- L12 Pd3Mn: WC density of states within about 0.2 eV of the Fermi energy 1.023 states/eV per atom, ⟨vF⟩ 3.168 10⁵ m/s, spin polarisation in the vicinity of the Fermi level -6.36 %, largest local spin magnetic moment μ_spin 3.852 Bohr magnetons [expt.: Pd3Mn (long-period Cu3Au-type superlattice, I4/mmm): ordered moment 4.1 μB (powder, for Mn, neutron diffraction)]
- tetragonal TiSc4O4 in I4/m: hybrid DFT (HSE06) density of states within about 0.2 eV of the Fermi energy 0.454 states/eV per atom
- tetragonal Ga2Rh3Nb in P4/mmm: LAK density of states within about 0.2 eV of the Fermi energy 0.307 states/eV per atom
- monoclinic FeV2NbTi2 in C2/m, -4.5% biaxial strain in the (100) plane: hybrid DFT (HSE06) density of states within about 0.2 eV of the Fermi energy 0.483 states/eV per atom, strain energy Es 60.71 meV per atom, ⟨σ∥⟩ (tension positive) -15.19 GPa